Computed values

According to rigid-ion Morse (force field), orthorhombic perovskite GeO3Zn has a relative energy E_rel (reference: R3c structure) of 33.13 meV per atom.
According to DFT-PBEsol, LiO3Ta (Cmcm) has a relative energy E_rel (reference: R3c structure) of 190.7 meV per atom.
At the DFT-PBEsol level, LiNbO3 (Cmcm) shows a relative energy E_rel (reference: R3c structure) of 145.2 meV per atom, a modulus of rigidity (Hill average) of 15.97 GPa, a VRH-averaged elastic modulus E of 44.64 GPa, a ν_H of 0.398 and an isotropic aggregate V_P of 5.154 km/s. Experimentally, LiNbO3 (R3c) has a shear modulus of 68 GPa, a Young's modulus of 170 GPa and a longitudinal speed of sound of 6.57 km/s (acoustic velocity for backward Brillouin scattering). Experimentally, LiNbO3 (trigonal, R3c) has a Poisson's ratio of 0.258 (single crystal, 293 K, Hill average of single-crystal constants, adiabatic, resonance).